DFT results

Cr16Si2Al9 (C2/m, #12), closely spaced dopants / PET-MAD-S 1.6 (machine-learned potential) / binding energy Eb of the defect pair (negative for attraction) 0.315 eV
Rb5RaK4Cu2Sb4 (Cm, #8), well-separated dopants / DFT-HSE06 (remark: doubtful: it includes the strain energy of another functional's geometry) / binding energy Eb of the defect pair (negative for attraction) 0.250 eV
W8Ge2GaSi13 (I4mm, #107), closely spaced dopants / rev-vdW-DF2 (remark: doubtful: it includes the strain energy of another functional's geometry) / binding energy Eb of the defect pair (negative for attraction) 0.137 eV
GaAl3B4CN7 (P1, #1), middle pair / DFT-HSE06 (remark: doubtful: it includes the strain energy of another functional's geometry) / binding energy Eb of the defect pair (negative for attraction) -4.535 eV
Al11RhO18 (P-1, #2), well-separated dopants / PET-OMat-S (machine-learned potential) / binding energy Eb of the defect pair (negative for attraction) -0.077 eV
Sc3Hf9Al22Ga2 (P1), middle pair / DFT-HSE06 (remark: doubtful: it includes the strain energy of another functional's geometry) / binding energy Eb of the defect pair (negative for attraction) -0.007 eV
Zr7SnNb2C4N6 (P1, #1), closely spaced dopants / SG4 (remark: doubtful: it includes the strain energy of another functional's geometry) / binding energy Eb of the defect pair (negative for attraction) -0.095 eV
Pd11SiIn4 (Cm, #8), closely spaced dopants / HSE12s (remark: doubtful: it includes the strain energy of another functional's geometry) / binding energy Eb of the defect pair (negative for attraction) -0.835 eV
Fe5AgGe2 (Pn-3m, #224), well-separated dopants / CHGNet 0.3.0 (machine-learned potential) / binding energy Eb of the defect pair (negative for attraction) 1.073 eV
W2Ni5Pt (Fmmm, #69), closely spaced dopants / DFT-HSE06 (remark: doubtful: it includes the strain energy of another functional's geometry) / binding energy Eb of the defect pair (negative for attraction) 0.298 eV
Ir4Rh2Co2Al7Ga (R-3m, #166), well-separated dopants / HISS (remark: doubtful: it includes the strain energy of another functional's geometry) / binding energy Eb of the defect pair (negative for attraction) 0.006 eV
Fe8Pt7Sb (C2/m, #12), well-separated dopants / SevenNet-l3i5 (machine-learned potential) / binding energy Eb of the defect pair (negative for attraction) 0.587 eV
In8BiAs9 (R3m, #160), well-separated dopants / r2SCAN+D3(BJ) (remark: doubtful: it includes the strain energy of another functional's geometry) / binding energy Eb of the defect pair (negative for attraction) -0.058 eV
Rh6Bi3Te8Se (P1, #1), closely spaced dopants / SevenNet-l3i5 (machine-learned potential) (remark: doubtful) / binding energy Eb of the defect pair (negative for attraction) -0.022 eV
YCd7Se8 (Fmm2, #42), closely spaced dopants / DFT-r2SCAN (remark: doubtful) / binding energy Eb of the defect pair (negative for attraction) 0.898 eV
Ga9Al6P3As10Te2 (P1), far pair / DFT-HSE06 (remark: doubtful: it includes the strain energy of another functional's geometry) / binding energy Eb of the defect pair (negative for attraction) -0.014 eV